1. ReTeSe, 2D sheet: DFT (PBE) work function 4.0 eV